First-principles data

rev-vdW-DF2 run on single Rh atom on freestanding 1H-TaS2 monolayer with one S vacancy in the top S layer, where it lands from above finished: Bader charge of Rh = -0.57 e, Hirshfeld moment of Rh = 0.00 μB, net spin moment = 0 μB, shortest Rh-Ta distance = 2.50 Å